- 2H delafossite copper aluminum dioxide, neutral V(Al) defect, periodic cell with 32 atoms: DFT (PBEsol) mean outward shift of the defect site's first shell of neighbours 0.134 Å, largest shift of a host atom 0.135 Å
- matlockite-type BaFCl, neutral V(Ba) defect, periodic cell with 24 atoms: DFT (PBEsol) mean outward shift of the defect site's first shell of neighbours 0.229 Å, largest shift of a host atom 0.230 Å
- TaWMo5P7 in P3m1, neutral Mo vacancy (site 4 of 5), 42-atom cell: DFT (PBE) mean outward shift of the defect site's first shell of neighbours -0.072 Å, largest shift of a host atom 0.076 Å
- monoclinic SnGe2Si3N8 in Pm, #6, neutral V(Ge) defect (site 2 of 2), periodic cell with 28 atoms: DFT (PBE) mean outward shift of the defect site's first shell of neighbours 0.017 Å, largest shift of a host atom 0.867 Å
- 1T-lithium titanium disulfide in P-3m1, #164, neutral V(S) defect, periodic cell with 36 atoms: DFT (PBEsol) mean outward shift of the defect site's first shell of neighbours 0.212 Å, largest shift of a host atom 0.340 Å
- trigonal lithium iodate in P3, #143, neutral V(I) defect, periodic cell with 30 atoms: r2SCAN meta-GGA mean outward shift of the defect site's first shell of neighbours 0.576 Å, largest shift of a host atom 1.668 Å
- orthorhombic HfTi3O8 in Cmmm, #65, neutral Hf(Ti) defect (site 1 of 2), periodic cell with 24 atoms: DFT (PBEsol) mean outward shift of the defect site's first shell of neighbours 0.086 Å, largest shift of a host atom 0.114 Å
- rhombohedral Mg2In3AlO8 in R-3m, #166, neutral V(In) defect, periodic cell with 28 atoms: DFT (PBEsol) mean outward shift of the defect site's first shell of neighbours 0.152 Å, largest shift of a host atom 0.169 Å
- W2S3Se in P3m1, neutral Se-on-S antisite (site 2 of 3), 24-atom cell: PBE+D3(BJ) mean outward shift of the defect site's first shell of neighbours 0.024 Å, largest shift of a host atom 0.025 Å
- InAlSb2 in P-4m2, neutral In vacancy, 32-atom cell: DFT-LDA mean outward shift of the defect site's first shell of neighbours -0.418 Å, largest shift of a host atom 0.466 Å
- monoclinic Si4N4SO in Cm, #8, neutral V(N) defect (site 2 of 2), periodic cell with 30 atoms: DFT (PBE) mean outward shift of the defect site's first shell of neighbours -0.087 Å, largest shift of a host atom 0.272 Å
- rhombohedral Sn4S7Se in R3m, #160, neutral V(Sn) defect (next to 6 S), periodic cell with 24 atoms: DFT (PBEsol) mean outward shift of the defect site's first shell of neighbours -0.290 Å, largest shift of a host atom 0.804 Å
- monoclinic MgZnCl4 in P2/m, #10, neutral Mg(Zn) defect, periodic cell with 24 atoms: PBE+D3(BJ) mean outward shift of the defect site's first shell of neighbours 0.022 Å, largest shift of a host atom 0.026 Å
- tetragonal Cu2GaAlS4 in I-4, #82, neutral V(Cu) defect (site 1 of 2), (001)-oriented, in-plane biaxial strain of +2.25%, supercell size 32 atoms: DFT (PBE) mean outward shift of the defect site's first shell of neighbours -0.031 Å, largest shift of a host atom 0.078 Å
- orthorhombic titanium monosilicide in Cmmm, #65, neutral V(Si) defect, periodic cell with 32 atoms: DFT (PBEsol) mean outward shift of the defect site's first shell of neighbours -0.015 Å, largest shift of a host atom 0.059 Å
- alpha-LiH2N in I-4, neutral H vacancy (site 1 of 2), 32-atom cell: DFT (PBEsol) mean outward shift of the defect site's first shell of neighbours 0.009 Å, largest shift of a host atom 0.494 Å